Simulation summary

Q: What does revPBE give for tetragonal Fe4CoNi3 (P4mm) ((100) in-plane biaxial strain of +1.2%)?
A: The net magnetic moment is 1.72 μB per atom.